formula & case & theory & remark & Gibbs free energy at 25 °C of the upper point relative to the lower point (points taken from the ωB97M-V barrier) [kJ mol⁻¹] \\
\hline
the aqueous cleavage of the Si-O bond of Si(OH)2F-OH by H3PO4 & 3 further explicit waters, etchant at 1 mol/L, associative path & B3LYP-D4/C-PCM & this method missed its lab check & 35.5 \\
Si-Si bond cleavage in Si(SiH$_{3}$)$_{3}$-SiH$_{3}$ (a cluster model of silicon) by OH⁻ in aqueous solution & 3 further explicit waters, etchant at 1 mol/L, direct path with no adduct & B3LYP-D4/C-PCM & this method missed its lab check & 84.5 \\
Si(OSiH$_{3}$)(OH)$_{2}$-Cl + HF$_{2}$⁻ (aqueous Si–Cl cleavage, cluster model of residual Cl in SiO$_{2}$) & 3 further explicit waters, etchant at 1 mol/L, associative path & B3LYP-D4/C-PCM & this method missed its lab check & 40.2 \\
the aqueous cleavage of the Si-Ge bond of Si(GeH3)(OH)2-GeH3 (a cluster model of SiGe) by HF2⁻ with NH4⁺ & 3 further explicit waters, etchant at 1 mol/L, its parts already together, associative path & B3LYP-D4/C-PCM & this method missed its lab check; ωB97M-V's barriers for Ge and SiGe are far above those from measured etch rates & 49.2 \\
silicon oxidation by aqueous Cl$_{2}$ in the cluster approximation (Si-Si bond of Si(SiH$_{3}$)F$_{2}$-SiH$_{3}$) & 3 further explicit waters, etchant at 1 mol/L, multistep oxidation & B3LYP-D4/C-PCM & this method missed its lab check & 69.8 \\
the aqueous cleavage of the Si-C bond of Si(CH2SiH3)F2-CH2SiH3 (a cluster model of SiC or SiCO) by F⁻ & 3 further explicit waters, etchant at 1 mol/L, associative path & B3LYP-D4/C-PCM & this method missed its lab check; B3LYP-D4 and ωB97M-V disagree, so the saddle may be misplaced & 193.2 \\
breaking of the Si-N bond by F⁻(aq) in silicon nitride modeled as the cluster Si(NHSiH$_{3}$)$_{2}$(NH$_{2}$)-NH$_{2}$ & 3 further explicit waters, etchant at 1 mol/L, associative path & B3LYP-D4/C-PCM & this method missed its lab check; ωB97M-V's Si-N barriers are far below those from measured etch rates & 68.5 \\
the aqueous cleavage of the Si-F bond of SiH2(SiH3)-F (a cluster model of silicon after a halogen's etch) by acid hydrolysis with H3O⁺ & 3 further explicit waters, etchant at 1 mol/L, associative path & B3LYP-D4/C-PCM & this method missed its lab check; probably too high, as the hydronium must stay beside the bond & 75.8 \\
the aqueous cleavage of the Ge-H bond of GeH(GeH3)(OH)-H (a cluster model of germanium) by water & 3 further explicit waters, in pure water, direct path with no adduct & B3LYP-D4/C-PCM & this method missed its lab check; ωB97M-V's barriers for Ge and SiGe are far above those from measured etch rates & 162.4 \\
Zn-O cleavage step in wet etching of In, Ga, Zn or Sn oxide (e.g. IGZO or ITO) with aqueous HF (cluster model Zn(OH)(H$_{2}$O)$_{2}$-OSn(OH)$_{3}$) & 3 further explicit waters, etchant at 1 mol/L, a path on which the metal first binds the new group & B3LYP-D4/C-PCM & this method missed its lab check; the metal has fewer neighbors than in many solids, so may react far more easily than its film; the metal may hold too few waters; ωB97M-V's barriers on metals are below measured ones; forms with a further bridge, which can be much lower, were left out & 41.9 \\
the aqueous cleavage of the Si-O bond of Si(OH)F2-OSiH3 (a cluster model of SiO2) by two HF & 3 further explicit waters, etchant at 1 mol/L, its parts already together, associative path & B3LYP-D4/C-PCM & this method missed its lab check & 42.5 \\
the aqueous cleavage of the Si-C bond of SiF3-CH2SiH3 (a cluster model of SiC or SiCO) by F⁻ & 3 further explicit waters, etchant at 1 mol/L, associative path & B3LYP-D4/C-PCM & this method missed its lab check & 137.2 \\